crystal & space group & theory & electronic density of states at the Fermi level N(E_F) [per eV per atom] \\
\hline
EuTa₂O₆ & P4/mmm & r²SCAN & 0.26 \\
Pd4Au3Sb & I4/mmm & r²SCAN & 0.33 \\
VNi₃Ir & Cm & r²SCAN & 1.06 \\
Sc₂Cu₄Zn₃ & C2/m & r²SCAN & 0.48 \\
Sc₆Cu₅Si & Cmmm & r²SCAN & 0.58 \\
Rh6In5Al & Cmmm & r²SCAN & 0.54 \\
AgAu₇Al₂ & I4/mmm & r²SCAN & 0.29 \\
AcMg₆In₂ & P4/mmm & r²SCAN & 0.34 \\
Er₄Rh₇Sb₆ & Im3̄m & r²SCAN & 0.46 \\
La₄RuAu & C2/c & r²SCAN & 0.96 \\
W2Fe5SiB2 & P4/mbm & r²SCAN & 0.59 \\
ZrPtZn5 & P4/mmm & r²SCAN & 0.30 \\
Pd₂Pt₈Sb & C2/m & r²SCAN & 1.18 \\
ScTiGe & P6̄2m & r²SCAN & 0.55 \\
Li₃Au₅ & Cmmm & r²SCAN & 0.23 \\
Mn₂NiPd₅ & I4/mmm & r²SCAN & 0.65 \\
Ba₄Pt₉In₁₃ & P6̄m2 & r²SCAN & 0.43 \\
Ni₂PtZn & I4/mmm & r²SCAN & 0.92 \\
Ba₂Zn₂Si & C2/m & r²SCAN & 0.55 \\
Ca2NiZn2 & Ibam & r²SCAN & 0.40 \\
Ni₁₂Sn₃Ge & P4/mmm & r²SCAN & 0.43 \\
Ca₅In₄Ge & P4/mmm & r²SCAN & 0.42 \\
ScCo₄Al₈ & I4/mmm & r²SCAN & 0.54 \\
ScPdGa₄ & Cmcm & r²SCAN & 0.25 \\
Zr2Ti3Ir & P63/mmc & r²SCAN & 1.01 \\
Sr2Sc2Bi2P & I4/mmm & r2SCAN+rVV10 & 0.70 \\
BaAg₃Ga₂ & C2/m & r²SCAN & 0.49 \\
La₈RhAl₂ & Immm & r²SCAN & 0.98 \\
Zr₂NiZn₁₆ & R3m & r²SCAN & 0.29 \\
Ca2NiGa7 & P-4m2 & r²SCAN & 0.32 \\
Sc₂Ru₄Al₃ & P3̄m1 & r²SCAN & 0.44 \\
Pr3Ni13B2 & P6/mmm & r²SCAN & 0.52 \\